HSE06 on r²SCAN+rVV10 geometries predicts that a Pca2_1 HfO2 (111) slab in vacuum (2 cation layers) (polar along c, 4 O removed from each face per 45 Å² cell and 2 F added per O removed, polarity labels refer to the as-cut slab) (remark: not checked against measurements; the film left that phase as it relaxed, and what it became depends on the search; the phase may yet survive in DFT) has an area-normalized excess energy ΔE/2A (average of both faces, relative to the crystal and free HF and H2O at 0 K) of -0.891 J/m^2, an excess energy over the bulk monoclinic (P21/c) polymorph and free HF and H2O molecules at 0 K of -552.0 meV per cation, a reaction energy relative to the bare film per O replaced by 2 F, consuming HF and releasing H2O (negative if favorable) of -1.483 eV and a vacuum level (VL) offset of the +P face with respect to the −P face of -0.27 eV. LDA on r²SCAN+rVV10 geometries gives a Pca2_1 Hf0.5Zr0.5O2 (011) slab in vacuum (10 cation layers) (polar axis: c, ordering: alternate Hf and Zr planes, adsorbates: none) (remark: not checked against measurements; includes the effect of the field from its faces' net charge; it may have no barrier to the lower form; only metastable) a surface excess energy per unit area relative to the parent crystal, averaged over both sides of 2.090 J/m^2 and a relative energy with the bulk monoclinic (P21/c) phase set to zero of 532.3 meV per cation. PBEsol on r²SCAN+rVV10 geometries predicts that a Pca2_1 ZrO2 (001) slab in vacuum (8 cation layers) (polar c axis, bare surfaces, positive and negative faces defined by the polarization before relaxation) (remark: not checked against measurements; the film left that phase as it relaxed, and what it became depends on the search) has a surface excess energy per unit area relative to the parent crystal, averaged over both sides of 1.471 J/m^2, a relative energy with the bulk monoclinic (P21/c) phase set to zero of 358.7 meV per cation and a vacuum level (VL) offset of the +P face with respect to the −P face of -0.04 eV.